With HSE06, we obtain for a Sc-for-Nb substitution (Sc_Nb) in NbW₆Mo in P4/mmm (1 of 4 replaced) a substitutional energy of 1.05 eV.

Calculations on chalcopyrite cadmium germanium diphosphide in I-42d with r²SCAN yield a bulk modulus B of 74 GPa.

With r2SCAN+SOC, we obtain for a neutral Lu-on-Rh antisite defect (Lu_Rh) (next to 6 Lu and 3 Sn) in LuRhSn in P31m (27-atom supercell, referenced to the pure elements) (remark: doubtful: it includes the strain energy of another functional's geometry) a formation enthalpy of 2.69 eV.

Calculations on the (100) face of YTiIr₂Al in I-4m2 (film thickness 8.0 Å) with r2SCAN+SOC yield a mean density of states in a window of roughly ±0.2 eV centred on EF of 0.762 states/eV per atom.

Calculations on SrGaN in P4/nmm with PET-OMAD-S (machine-learned potential) (remark: without LO-TO splitting) yield a highest-frequency Γ mode without LO–TO splitting of 685 cm^-1.

Calculations on the (11-20) face of Cd₄ZnSe₅ in R3m (film thickness 4.2 Å) with r2SCAN+D3(BJ) yield an electron affinity (EA) of 3.65 eV.

With r2SCAN+SOC, we obtain for the (311) face of dipalladium silicide in Fm-3m (film thickness 11.9 Å) a surface energy γ of 1.57 J/m2.

With mBEEF, we obtain for a S-for-Se substitution (S_Se) (site 2 of 6) in MgCd₂Se₃ in Cm (1 of 12 replaced) (remark: doubtful: it includes the strain energy of another functional's geometry) a substitutional energy of -0.17 eV.

With r²SCAN, we obtain for the (110) face of MgMnAu₂ in P4/mmm (film thickness 4.5 Å) a net magnetization of 1.14 μ_B/atom.

With HSE06, we obtain for a neutral Sb vacancy (V_Sb) (site 2 of 2) in BiSb₂GaTe₆ in Cm (30-atom supercell, referenced to the pure elements) (remark: doubtful: it includes the strain energy of another functional's geometry) a formation enthalpy of 1.79 eV.

Calculations on Lu₂Pt₁₀AsP in I4/mmm with r²SCAN yield a mass per unit volume of 17.39 g cm⁻³, a mean nearest-neighbour distance of 2.582 Å, a lattice parameter a of 5.705 Å, a c-axis lattice parameter of 14.12 Å, an average nearest-neighbor distance around As (CN = 8) of 2.518 Å and an average nearest-neighbor distance around P (CN = 8) of 2.469 Å.

With PBEsol, we obtain for RbCdBiBr₅Cl in P1 a formation energy from the elements of -1.19 eV atom⁻¹.

With PBEsol, we obtain for the (001) surface of Ba2SnTe3 in C2/c (18.1 Å film) a calculated band-gap energy of 1.49 eV.

With PBEsol, we obtain for a Ca-for-Ba substitution (Ca_Ba) (site 2 of 2) in Ba₃ScNb₂O₉ in P-3m1 (1 of 6 replaced) a substitutional energy of 0.69 eV.

With r²SCAN, we obtain for Cl substituting for S (site 1 of 6) in NaNbS6 in Cc (1 in 24) a calculated electronic gap between occupied and empty levels of 0.652 eV.

Calculations on Tl₂WCl₄Br₂ in C2/m with rev-vdW-DF2 yield a mean density of states in a window of roughly ±0.2 eV centred on EF of 1.083 states/eV per atom.

Calculations on CaCo2SiGe in I4mm with HSE06 yield a formation energy from the elements of -0.34 eV atom⁻¹.

Calculations on Sc₄CSeS₂ in Cmmm with r²SCAN yield a formation energy from the elements of -1.85 eV atom⁻¹.

Calculations on a neutral Au-on-Cu antisite defect (Au_Cu) (site 2 of 2) in MnAu₁₂Cu₃ in P4/mmm (32-atom supercell, referenced to the pure elements) with PBEsol yield a formation enthalpy of 0.17 eV.

With DD-PBE0, we obtain for a Fe-for-Zn substitution (Fe_Zn) in zinc aluminum telluride in I-4 (1 of 5 replaced) a calculated widest gap in the density of states around EF of 1.740 eV, a calculated electronic gap between occupied and empty levels of 1.740 eV, a M_tot per cell of 4 μ_B and a largest single-site spin moment (m_max) of 3.399 μ_B.

Calculations on a neutral interstitial H atom (Hᵢ) in W₃Mo₅ in P4mm (32-atom simulation cell, W-rich chemical potentials) with r²SCAN yield a formation enthalpy of 0.66 eV.

With LDA, we obtain for zinc-blende germanium carbide in F-43m a modulus of rigidity (Hill average) of 150.8 GPa, a Hill-averaged Young's modulus of 360.1 GPa, a mixing enthalpy (reference states: C and Ge, both in space group Fd-3m) of 419.4 meV per atom, a polycrystalline Poisson's ratio ν (Hill average) of 0.194, a polycrystalline longitudinal sound velocity of 8.203 km/s and an aggregate shear-wave velocity VS of 5.055 km/s.

Calculations on an As-for-Rh substitution (As_Rh) in WRh₃ in P6₃/mmc (1 of 18 replaced) with r²SCAN yield a substitutional energy of 1.34 eV.

Calculations on the (110) face of α-iron disilicide (film thickness 5.7 Å) with MACE-MPA-0 (machine-learned potential) yield a surface energy γ of 1.63 J/m2.